{"compound": "Cs3Sm2TbSe6", "space_group": "C2/m, monoclinic", "method": "r2SCAN+rVV10 shifted to the HSE06 gap", "refractive index at 589 nm normal to the ab plane": 2.36, "index of refraction along a at a wavelength of 589 nm": 2.48, "refractive index for 589 nm light polarised parallel to the b-axis": 2.48}